compound & symmetry & case & functional & density of states within about 0.2 eV of the Fermi energy [states/eV per atom] \\
\hline
Sr$_2$PtZn & P2$_1$/m, monoclinic & - & HISS & 0.426 \\
Pd7InSb2 & I4/mmm & (100) surface, 8.0 Å film & r²SCAN & 0.442 \\
Pt2Pd4In & C2/m & (100) surface, 8.6 Å film & r²SCAN & 1.137 \\
ScTi$_2$PtN & I4/mcm, tetragonal & (100)-oriented surface, 8.5 Å thick & HISS & 0.202 \\